First-principles data

Calculations on single vanadium adatom on suspended monolayer InSe without defects with r2SCAN+rVV10 (remark: this method missed its lab check) yield an E_bind at the most favourable binding site, free-atom reference, positive when bound of 2.83 eV and a formation energy at the most stable site, referenced to bulk V of 2.09 eV.
Calculations on a Cl atom (in BCl2; bonded to B, and to Ru of the surface) of reacted BCl3 (split into BCl2 (on O and Ru) and Cl (on Ru)) on Ru(0001) with a quarter monolayer of atomic oxygen adsorbed at hcp hollows in a (2×2) arrangement (coverage 0.99 × 10¹⁴ cm⁻²) with r2SCAN ΔSCF on r2SCAN+rVV10 geometries (remark: not checked against measurements; other products may be lower) yield a ΔBE(Cl 2p3/2) vs. Cl bonded to B in BCl3(g) (adsorbate-free surface work function Φ added) of -2.15 eV, a Cl 2p3/2 XPS shift due to initial-state effects, relative to B-bound Cl in BCl3 vapor, after adding the work function of the surface without adsorbate of 0.61 eV and a final-state component ΔE_final of the Cl 2p3/2 shift from Cl bonded to B in BCl3 gas, after addition of the work function of the surface without adsorbate of -2.76 eV.